r2SCAN with semicore states gives an O atom (bonded to 2 In and 1 Ga at 1.82 to 2.20 Å) in amorphous InGaO_x (In/Ga = 1/5) (quenched, defect-free, sample ID 7) (remark: such values missed their lab check; a learned potential made the glass) a quadrupole coupling C_Q of ¹⁷O of -3.36 MHz.
HSE06 on r2SCAN geometries predicts that an O atom (of a hydroxyl; neighbours Ga at 1.97 Å (which has 4 O), Ga at 1.98 Å (5 O), In at 2.42 Å (6 O); H at 0.998 Å; 1.0 Å from the defect) at interstitial H (charge -1; as a hydroxyl; nearest metals Ga at 2.3 Å, Ga at 2.5 Å, Ga at 2.5 Å, Ga at 2.6 Å and In at 3.0 Å) in amorphous In-Ga oxide (In:Ga = 1:2) (remark: such values missed their lab check; a learned potential made the glass; metals trap two of the electrons, and in HSE06 such forms are almost never as stable as charge +1; includes a lasting rearrangement of the glass) has a quadrupole coupling C_Q of ¹⁷O of -4.02 MHz and a field-gradient asymmetry η of 0.89.
LAK on r2SCAN geometries predicts that an O atom (bonded to 3 In and 1 Ga; 3.65 Å from the defect) at interstitial H (charge -1; as H on metal; nearest metals In at 1.8 Å, In at 2.0 Å, Ga at 2.4 Å, Ga at 3.3 Å and Ga at 3.6 Å) in amorphous InGaO_x (In/Ga = 2/1) (remark: such values missed their lab check; a learned potential made the glass; usually not the lowest form at this charge) has a quadrupole coupling C_Q of ¹⁷O of -0.86 MHz.
HSE06 on r2SCAN geometries gives an O atom (bonded to 3 Ga; 2.77 Å from the defect) at interstitial H (charge -1; as a hydroxyl; nearest metals Ga at 2.4 Å, Ga at 2.6 Å, Ga at 3.0 Å, Ga at 3.4 Å and Ga at 3.4 Å) in amorphous Ga2O3 (a-Ga2O3) (remark: such values missed their lab check; a learned potential made the glass; metals trap two of the electrons; includes a lasting rearrangement of the glass) a quadrupole coupling C_Q of ¹⁷O of 5.13 MHz.
r2SCAN gives an O atom (bonded to 1 In, 1 Ga and 1 Zn; 3.94 Å from the defect) at an O vacancy (charge +2; the missing O was bonded to 2 Ga; nearest metals Ga at 1.6 Å, Ga at 2.7 Å, Zn at 2.8 Å, Ga at 3.1 Å and In at 3.5 Å) in a-In–Ga–Zn–O with cation ratio In:Ga:Zn = 1:3:2 (remark: such values missed their lab check; a learned potential made the glass; includes a lasting rearrangement of the glass) a quadrupole coupling C_Q of ¹⁷O of -4.25 MHz and a field-gradient asymmetry η of 0.67.
r2SCAN with semicore states predicts that an O atom (bonded to 3 Ga at 1.85 to 2.05 Å) in amorphous GaZnO_x (Ga/Zn = 5/1) (quenched, defect-free, sample ID 7) (remark: such values missed their lab check; a learned potential made the glass) has a quadrupole coupling C_Q of ¹⁷O of 5.89 MHz.
HSE06 on r2SCAN geometries predicts that an O atom (bonded to 1 In, 1 Ga and 1 Zn; 4.00 Å from the defect) at interstitial H (charge +1; as a hydroxyl; nearest metals Ga at 2.4 Å, Ga at 2.6 Å, In at 2.7 Å, Ga at 2.8 Å and Ga at 3.0 Å) in a-In–Ga–Zn–O with cation ratio In:Ga:Zn = 2:3:1 (remark: such values missed their lab check; a learned potential made the glass) has a quadrupole coupling C_Q of ¹⁷O of 4.52 MHz.
LAK on r2SCAN geometries predicts that an O atom (bonded to 4 Zn at 1.94 to 2.23 Å) in amorphous GaZnO_x (Ga/Zn = 1/5) (quenched, defect-free, sample ID 6) (remark: such values missed their lab check; a learned potential made the glass) has a quadrupole coupling C_Q of ¹⁷O of -1.57 MHz.
LAK on r2SCAN geometries predicts that an O atom (bonded to 1 Ga and 2 Zn at 1.79 to 1.96 Å) in amorphous In-Ga-Zn oxide (In:Ga:Zn = 2:1:3) (defect-free, quenched sample 7) (remark: such values missed their lab check; a learned potential made the glass) has a quadrupole coupling C_Q of ¹⁷O of 4.47 MHz.
HSE06 on r2SCAN geometries predicts that an O atom (bonded to 2 In and 1 Ga; 2.35 Å from the defect) at an O vacancy holding one H (charge -1; as H on metal; the missing O was bonded to 1 In and 2 Ga; nearest metals Ga at 1.8 Å, In at 2.4 Å, Ga at 2.8 Å, In at 3.4 Å and Ga at 3.5 Å) in amorphous In-Ga-Zn oxide (In:Ga:Zn = 3:2:1) (remark: such values missed their lab check; a learned potential made the glass; it may ionize in a larger cell; metals trap two of the electrons, and in HSE06 such forms are almost never as stable as charge +1) has a quadrupole coupling C_Q of ¹⁷O of 6.30 MHz.
r2SCAN gives an O atom (bonded to 2 Ga and 1 Zn; 3.62 Å from the defect) at an O vacancy holding one H (charge -1; as H on metal; the missing O was bonded to 2 Ga and 1 Zn; nearest metals Ga at 1.7 Å, Zn at 2.0 Å, Ga at 2.5 Å, Zn at 3.0 Å and Ga at 3.1 Å) in amorphous Ga-Zn oxide (Ga:Zn = 2:1) (remark: such values missed their lab check; a learned potential made the glass; metals trap two of the electrons) a quadrupole coupling C_Q of ¹⁷O of 6.31 MHz and a field-gradient asymmetry η of 0.38.
HSE06 on r2SCAN geometries predicts that an O atom (bonded to 2 In and 1 Zn; 3.83 Å from the defect) at interstitial H (charge +1; as a hydroxyl; nearest metals In at 2.5 Å, In at 2.6 Å, In at 2.7 Å, Ga at 2.7 Å and Zn at 3.0 Å) in a-In–Ga–Zn–O with cation ratio In:Ga:Zn = 5:1:6 (remark: such values missed their lab check; a learned potential made the glass) has a quadrupole coupling C_Q of ¹⁷O of 3.61 MHz.
HSE06 on r2SCAN geometries gives an O atom (bonded to 3 In and 1 Zn; 1.74 Å from the defect) at interstitial H (charge -1; as a hydroxyl; nearest metals In at 2.4 Å, In at 2.5 Å, In at 2.6 Å, Zn at 2.6 Å and In at 2.9 Å) in amorphous InZnO_x (In/Zn = 2/1) (remark: such values missed their lab check; a learned potential made the glass; the structure isn't a minimum in HSE06; it may ionize in a larger cell; metals trap two of the electrons, and in HSE06 such forms are almost never as stable as charge +1; includes a lasting rearrangement of the glass) a quadrupole coupling C_Q of ¹⁷O of -2.40 MHz.
LAK on r2SCAN geometries predicts that an O atom (bonded to 4 In at 2.07 to 2.41 Å) in amorphous InZnO_x (In/Zn = 5/1) (quenched, defect-free, sample ID 5) (remark: such values missed their lab check; a learned potential made the glass; the sign means little, as η is near 1) has a quadrupole coupling C_Q of ¹⁷O of 2.48 MHz.
r2SCAN with semicore states predicts that an O atom (bonded to 1 In and 3 Zn at 1.92 to 2.16 Å) in amorphous InZnO_x (In/Zn = 1/3) (quenched, defect-free, sample ID 6) (remark: such values missed their lab check; a learned potential made the glass; the sign means little, as η is near 1) has a quadrupole coupling C_Q of ¹⁷O of 2.49 MHz.
r2SCAN with semicore states gives an O atom (bonded to 2 Ga and 1 Zn at 1.83 to 1.97 Å) in amorphous Ga-Zn oxide (Ga:Zn = 1:1) (defect-free, quenched sample 4) (remark: such values missed their lab check; a learned potential made the glass) a quadrupole coupling C_Q of ¹⁷O of 4.71 MHz.